{"formula": "Be2TeS", "sg": "I-42d", "xc": "full matrix elements in PBEsol, on HSE06's bands", "μn computed using full matrix elements [cm2/V·s]": 540, "full-matrix-element hole mobility [cm2/V·s]": 220}
{"formula": "cobalt sulfoantimonide", "sg": "P213", "xc": "full matrix elements in PBEsol, on HSE06's bands", "μn computed using full matrix elements [cm2/V·s]": 47, "full-matrix-element hole mobility [cm2/V·s]": 320}